{"compound": "ThTi2H6", "space_group": "R3, No. 146", "method": "PBEsol", "formation enthalpy [eV atom⁻¹]": -0.6}
{"compound": "NaNiO2", "space_group": "C2/c, No. 15", "method": "r2SCAN+U", "formation enthalpy [eV atom⁻¹]": -1.3}
{"compound": "Zr", "space_group": "Pm-3n", "method": "PBE", "formation enthalpy [eV atom⁻¹]": 0.1}
{"compound": "cubic RbMnCl3", "experiment": "RbMnCl3 (hexagonal, hexagonal BaTiO3 type, P63/mmc): formation enthalpy -224.7 kcal/mol (298 K, solution calorimetry)", "method": "r²SCAN", "formation enthalpy [eV atom⁻¹]": -1.9}
{"compound": "K2AgVS4", "space_group": "Fddd, No. 70", "method": "r2SCAN+rVV10", "formation enthalpy [eV atom⁻¹]": -1.1}
{"compound": "KLi2(OH)3", "space_group": "Ama2, No. 40", "method": "r2SCAN+rVV10", "formation enthalpy [eV atom⁻¹]": -1.6}
{"compound": "rock-salt GdP", "method": "r²SCAN", "formation enthalpy [eV atom⁻¹]": -1.8}
{"compound": "Ca3Mg3Sb4", "space_group": "P63mc, No. 186", "method": "r²SCAN", "formation enthalpy [eV atom⁻¹]": -0.9}
{"compound": "Heusler YAu2In", "method": "PBE", "formation enthalpy [eV atom⁻¹]": -0.7}
{"compound": "Zn(OH)2", "space_group": "P212121, No. 19", "experiment": "formation enthalpy -153.5 kcal/mol (I, 298 K, stable form)", "method": "r2SCAN+rVV10", "formation enthalpy [eV atom⁻¹]": -1.3}
{"compound": "Bi3ThO4F5", "space_group": "P4, No. 75", "method": "r²SCAN", "formation enthalpy [eV atom⁻¹]": -2.6}
{"compound": "Si4BiAs5", "space_group": "P-3m1", "method": "r²SCAN", "formation enthalpy [eV atom⁻¹]": -0.1}
{"compound": "Cs4Ni3FeO8", "space_group": "Cm, No. 8", "method": "r2SCAN+U", "formation enthalpy [eV atom⁻¹]": -1.3}
{"compound": "NbNi8", "space_group": "I4/mmm, No. 139", "method": "r²SCAN", "formation enthalpy [eV atom⁻¹]": -0.1}
{"compound": "Lu5Sn3", "space_group": "P63/mcm, No. 193", "method": "r²SCAN", "formation enthalpy [eV atom⁻¹]": -0.7}
{"compound": "Al3O2", "space_group": "R-3m, No. 166", "system": "ISPIN = 1", "method": "r²SCAN", "formation enthalpy [eV atom⁻¹]": -2.0}
{"compound": "VCo2Zn", "space_group": "Fm-3m, No. 225", "method": "r²SCAN", "formation enthalpy [eV atom⁻¹]": -0.2}
{"compound": "TbCuGe", "space_group": "P63mc, No. 186", "method": "r²SCAN", "formation enthalpy [eV atom⁻¹]": -0.8}
{"compound": "BaZnSi", "space_group": "P63/mmc, No. 194", "method": "PBE", "formation enthalpy [eV atom⁻¹]": -0.4}
{"compound": "TlMnPO4", "space_group": "Pna21", "method": "r2SCAN+U", "formation enthalpy [eV atom⁻¹]": -2.2}
{"compound": "LaSbSe", "space_group": "Pnma, No. 62", "method": "vdW-DF3-opt2", "formation enthalpy [eV atom⁻¹]": -1.4}
{"compound": "Ra2LaTaO6", "space_group": "Fm-3m, No. 225", "method": "HSE06", "formation enthalpy [eV atom⁻¹]": -3.1}
{"compound": "Mn3WO6", "space_group": "R3, No. 146", "method": "PBE", "formation enthalpy [eV atom⁻¹]": -1.7}
{"compound": "Li2ErYTe4", "space_group": "R-3m, No. 166", "method": "rev-vdW-DF2", "formation enthalpy [eV atom⁻¹]": -1.3}
{"compound": "NBrCl4", "space_group": "R3m, No. 160", "method": "optB86b-vdW", "formation enthalpy [eV atom⁻¹]": 0.1}
{"compound": "Na2Cu8Se5", "space_group": "P3m1, No. 156", "method": "HSE06", "formation enthalpy [eV atom⁻¹]": -0.4}
{"compound": "CsKAgSb", "space_group": "P21/m, No. 11", "method": "r2SCAN+rVV10", "formation enthalpy [eV atom⁻¹]": -0.5}
{"compound": "Cs2K3Cu7P4", "space_group": "P3m1, No. 156", "method": "r²SCAN", "formation enthalpy [eV atom⁻¹]": -0.3}
{"compound": "Ti3Fe3SiAs2", "space_group": "P-62m, No. 189", "method": "PBE", "formation enthalpy [eV atom⁻¹]": -0.7}
{"compound": "CsTlO2", "space_group": "R-3m, No. 166", "method": "r2SCAN+rVV10", "formation enthalpy [eV atom⁻¹]": -1.1}
{"compound": "LaNiIr4", "space_group": "Ima2, No. 46", "method": "r²SCAN", "formation enthalpy [eV atom⁻¹]": -0.4}
{"compound": "BaAg4Te3", "space_group": "Cmcm", "method": "r2SCAN+rVV10", "formation enthalpy [eV atom⁻¹]": -0.6}